DFT results

Formula; Case; Functional; Remark; IR intensity per cell with the field normal to the surface [km/mol]
OH-terminated α-cristobalite SiO2(101) with 4.9 single Si-OH groups per nm²; "band of the bend of OH bonded to Si (mixed with the Si-O stretch of O bonded to Mo and Si; 2 modes per cell) at the reacting site before the step O-Mo(NMe2)3* → O-MoH(NMe2)2* + MeN=CH2 (earlier: Mo(NMe2)4 binds at O-H and loses NMe2 as HNMe2), 1.6 nm² cell"; rev-vdW-DF2; not checked against measurements; 290